Computed values

Sr2HfSnO6 (I4/m), -3% biaxial strain in the (001) plane by PET-OMat-S (machine-learned potential) => energy difference ΔE with respect to the unstrained lattice 22.38 meV atom⁻¹, ⟨σ∥⟩ (tension positive) -9.012 GPa
vacancy-ordered double perovskite cesium hexaiodostannate(IV), -3% biaxial strain in the (001) plane by PET-MAD-S 1.6+D3(BJ) (machine-learned potential) => energy difference ΔE with respect to the unstrained lattice 5.356 meV atom⁻¹, ⟨σ∥⟩ (tension positive) -0.763 GPa
fluorite-type nickel disilicide, +3% biaxial strain in the (110) plane, other dimensions held by MACE-MPA-0 (machine-learned potential) => energy difference ΔE with respect to the unstrained lattice 23.48 meV atom⁻¹, ⟨σ∥⟩ (tension positive) 8.544 GPa
Rb4SeS4 (P-43m), +3% shear strain between [110] and [001] by DFT-PBE => energy difference ΔE with respect to the unstrained lattice 0.500 meV atom⁻¹, τ_shear 0.149 GPa